Si(100)-(2×1):H with one H on each dimer atom, etch step Br2(g) → Br (on its neighbour Si) + Br (on the site's own Si), with the surface's Si-Si parted (the first reaction of Br2 near the Si-Si back bond of (*Si)2(*SiH)SiH), simulation cell with a 1.18 nm² cross-section parallel to the surface by r2SCAN+rVV10 (remark: not checked against measurements) -> pre-reaction adsorption energy, negative for a bound state -0.36 eV, energy change from the separated reactants to the product -2.66 eV